Calculated properties

When 2H-tungsten diselenide (biaxial ε_∥ = -2%, (0001) plane) is calculated with PBE+D3(BJ), the lowest optical phonon at the zone centre (negative if imaginary) is 27.80 cm⁻¹.
When Al6Se5S (Cm) is calculated with PET-OMat-S+D3(BJ) (machine-learned potential), the lowest optical phonon at the zone centre (negative if imaginary) is 47.57 cm⁻¹.
When SrCaZr2O6 (Imm2) is calculated with DFT-LDA, the lowest optical phonon at the zone centre (negative if imaginary) is -42.77 cm⁻¹, the mean electronic relative permittivity is 4.667 and the long-wavelength refractive index (mean over directions) is 2.160.
When α-diplatinum silicide (biaxial ε_∥ = +1.6%, (110) plane) is calculated with GGA-PBE, the lowest optical phonon at the zone centre (negative if imaginary) is 116.2 cm⁻¹.
When phosphorus triiodide (R-3) is calculated with PBE+D3(BJ), the lowest optical phonon at the zone centre (negative if imaginary) is 39.52 cm⁻¹, the mean electronic relative permittivity is 7.213, the long-wavelength refractive index (mean over directions) is 2.686 and the birefringence (extraordinary less ordinary index) is -0.316.
We ran GGA-PBEsol on Mg2SiO4 (P-3m1) (+3% biaxial strain in the (10-10) plane, other dimensions held) and found that its lowest optical phonon at the zone centre (negative if imaginary) is 141.0 cm⁻¹.
When NaK3H4 (Pmmm) is calculated with DFT-LDA, the lowest optical phonon at the zone centre (negative if imaginary) is -101.1 cm⁻¹.
We ran GGA-PBEsol on BaTaSbO6 (F-43m) and found that its lowest optical phonon at the zone centre (negative if imaginary) is 127.3 cm⁻¹, its mean electronic relative permittivity is 4.698, its long-wavelength refractive index (mean over directions) is 2.167 and its birefringence (extraordinary less ordinary index) is 0.000.
When a nanosheet of gallium selenide (biaxially strained in plane by +1.5%) is calculated with vdW-DF2, the lowest optical phonon at the zone centre (negative if imaginary) is 51.29 cm⁻¹.
We ran GGA-PBEsol on VFe2Hf (Fm-3m) and found that its lowest optical phonon at the zone centre (negative if imaginary) is 209.4 cm⁻¹.
When GaAlP2 (P3m1) (+1.6% uniaxial deformation along [0001]) is calculated with GGA-PBE, the lowest optical phonon at the zone centre (negative if imaginary) is 93.92 cm⁻¹.
When SrCuSb (F-43m) is calculated with GGA-PBE, the lowest optical phonon at the zone centre (negative if imaginary) is 107.5 cm⁻¹.
We ran PET-OMAD-S (machine-learned potential) on SnPb4CGe4 (R3m) and found that its lowest optical phonon at the zone centre (negative if imaginary) is 19.45 cm⁻¹.
We ran GGA-PBEsol on CoPtAl2 (P4/mmm) and found that its lowest optical phonon at the zone centre (negative if imaginary) is 126.9 cm⁻¹.
We ran r²SCAN on SrAl2ZrO6 (R32) and found that its lowest optical phonon at the zone centre (negative if imaginary) is -220.3 cm⁻¹.
We ran PET-MAD-S 1.6 (machine-learned potential) on Rb4Cd2CS2 (P4/mmm) and found that its lowest optical phonon at the zone centre (negative if imaginary) is -59.50 cm⁻¹.
When InGaSb2 (R-3m) is calculated with PET-MAD-S 1.6 (machine-learned potential), the lowest optical phonon at the zone centre (negative if imaginary) is 60.44 cm⁻¹.
When GeSi3O8 (Immm) (sheared by +4.5% between the [010] and [100] axes) is calculated with PET-OMat-S (machine-learned potential), the lowest optical phonon at the zone centre (negative if imaginary) is 181.9 cm⁻¹.
We ran PET-OMAD-S (machine-learned potential) on Ta2MoCd (Fm-3m) and found that its lowest optical phonon at the zone centre (negative if imaginary) is 101.4 cm⁻¹.
When Ba2SrTi3O9 (P3m1) is calculated with rigid-ion Morse (force field) (remark: doubtful), the lowest optical phonon at the zone centre (negative if imaginary) is 119.7 cm⁻¹.
We ran r²SCAN on InAlSb2 (P3m1) (+1.5% uniaxial deformation along [11-20]) and found that its lowest optical phonon at the zone centre (negative if imaginary) is 39.65 cm⁻¹.
We ran PET-OMAD-S (machine-learned potential) on rutile iridium oxide (-2% uniaxial deformation along [001]) and found that its lowest optical phonon at the zone centre (negative if imaginary) is 162.7 cm⁻¹.
We ran MACE-MPA-0+D3(BJ) (machine-learned potential) on Sn4S5Se3 (P3m1) and found that its lowest optical phonon at the zone centre (negative if imaginary) is 15.38 cm⁻¹.
When B2 TiRu (biaxial ε_∥ = -1.6%, (001) plane) is calculated with PET-OMAD-S (machine-learned potential), the lowest optical phonon at the zone centre (negative if imaginary) is 227.3 cm⁻¹.